At the r2SCAN meta-GGA level, the (010) TlAu2InTe4 surface (#23) shows a surface energy of 0.07 J/m2.
According to r2SCAN meta-GGA, the (10-12) Tl2AgInSb2Te2Se4 surface (#164) (remark: perhaps lowered by a distortion) has a surface energy of 0.28 J/m2.